{"formula": "Sc2GaN3", "sg": "P-6m2, hexagonal", "case": "ordered P3m1 structure with 33% unlike-atom pairs", "xc": "r2SCAN", "energy difference ΔE with respect to the P3m1 arrangement having 17% dissimilar-atom pairs [meV atom⁻¹]": 1.583}
{"formula": "NbTi3C4", "sg": "R-3m, rhombohedral", "case": "biaxially strained by +1% in the (0001) plane", "xc": "LDA", "cell volume per atom [Å³ per atom]": 10.2}
{"formula": "alpha-quartz SiO2", "case": "biaxially strained by +2.4% in the (0001) plane", "xc": "r2SCAN+D4", "elastic strain energy [meV atom⁻¹]": 3.079, "mean biaxial stress (tension positive) [GPa]": 1.986}
{"formula": "α-MgCl2", "sg": "R-3m, rhombohedral", "case": "biaxially strained by +3% in the (0001) plane, cell otherwise fixed", "xc": "PBE+D3(BJ)", "elastic strain energy [meV atom⁻¹]": 10.35, "mean biaxial stress (tension positive) [GPa]": 2.391}